C8H9CuF8N4Sb (P4/nmm, no. 129) by r2SCAN+rVV10 shifted to the HSE06 gap => no(589 nm) 1.64, nc(589 nm) 1.71
AgCrS2 (R-3m) by r2SCAN shifted to the HSE06 gap => no(589 nm) 3.14, nc(589 nm) 3.18
HfNb(PO4)3 (R3c, no. 161) by r2SCAN shifted to the HSE06 gap => no(589 nm) 1.76, nc(589 nm) 1.75
Na3Ce2PuTe6 (C2/m, no. 12) by r2SCAN+rVV10 shifted to the HSE06 gap => refractive index n for 589 nm light polarised normal to (001) 2.43, nb(589 nm) 2.69, real part of the refractive index for E ∥ a at 589 nm 2.78
Na2AgUCl8 (P2/m, no. 10) by r2SCAN+U shifted to the HSE06 gap => nb(589 nm) 1.58, refractive index (589 nm, 19° from c) 1.82, n(589 nm) at 14° from the a axis 1.83
C13H9N5O5Zn (C2/c, no. 15) by r2SCAN+rVV10 shifted to the HSE06 gap => refractive index (589 nm, 27° from c) 1.57, nb(589 nm) 1.99, n(589 nm) at 23° from the a axis 2.07
K3Y2CrSe6 (C2/m, no. 12) by r2SCAN+rVV10 shifted to the HSE06 gap => refractive index n for 589 nm light polarised normal to (001) 2.48, nb(589 nm) 2.83, real part of the refractive index for E ∥ a at 589 nm 2.83
Sr5Ti2N6 (C2/c, no. 15) by r2SCAN shifted to the HSE06 gap => refractive index (589 nm, 13° from c) 2.41, nb(589 nm) 2.44, n(589 nm) at 25° from the a axis 2.45
C5H16CdCl2O9P2 (P-1, no. 2) by r2SCAN+rVV10 shifted to the HSE06 gap => n (λ = 589 nm, E at 41° to b) 1.57, refractive index (589 nm, 30° from c) 1.60, n(589 nm) at 40° from the a axis 1.65
magnesium indium selenide (MgIn2Se4) (P-42m, no. 111) by r2SCAN+rVV10 shifted to the HSE06 gap => no(589 nm) 2.77, nc(589 nm) 2.74
C7H5Cl2NS (P21/c, no. 14) by r2SCAN+rVV10 shifted to the HSE06 gap => n(589 nm) at 25° from the a axis 1.64, refractive index (589 nm, 51° from c) 1.98, nb(589 nm) 2.16
Bi4(P2S6)3 (P21/c, no. 14) by r2SCAN+rVV10 shifted to the HSE06 gap => refractive index n for 589 nm light polarised normal to (001) 2.85, nb(589 nm) 3.00, real part of the refractive index for E ∥ a at 589 nm 3.08
In3OCl7 (P3m1, no. 156) by r2SCAN+rVV10 shifted to the HSE06 gap => no(589 nm) 1.92, nc(589 nm) 1.88
LiCrAmF6 (P21/c) by r2SCAN+U shifted to the HSE06 gap => n(589 nm) at 43° from the a axis 0.90, nb(589 nm) 1.35, refractive index (589 nm, 40° from c) 1.37
Cs2(OH)At (P21/m, no. 11) by r2SCAN+rVV10 shifted to the HSE06 gap => nb(589 nm) 1.79, n(589 nm) at 37° from the a axis 1.79, refractive index (589 nm, 18° from c) 1.80
Co2Sn3Se3 (R-3, no. 148) by r2SCAN shifted to the HSE06 gap => no(589 nm) 5.26, nc(589 nm) 5.03